We ran PBE+D3(BJ) on Sb replacing Ti (Sb_Ti) (site 1 of 2) in HfZrTi2S8 in P2/m, #10 (substitution level 1/4) (remark: doubtful) and found that its net magnetic moment of the simulation cell (spin only) is 0.125 μ_B and its max. atomic spin moment ms is 0.024 μ_B.
When a neutral P vacancy (site 3 of 5) in Ga3Al3P5As in P3m1 (36-atom cell) is calculated with WC (remark: doubtful: the moment doesn't fit the electron count, so bands are partly filled on this k-mesh), the net magnetic moment of the simulation cell (spin only) is 0.871 μ_B and the max. atomic spin moment ms is 0.056 μ_B.
We ran PBE+D3(BJ) on a neutral N vacancy (V_N) in beta-ZrNI (24 atoms/cell) (remark: doubtful) and found that its net magnetic moment of the simulation cell (spin only) is 0.091 μ_B and its max. atomic spin moment ms is 0.009 μ_B.
We ran r²SCAN on Ce replacing Al (Ce_Al) (4-fold site) in θ-Al2O3 in C2/m, #12 (substitution level 1/12) and found that its net magnetic moment of the simulation cell (spin only) is 1 μ_B and its max. atomic spin moment ms is 0.948 μ_B.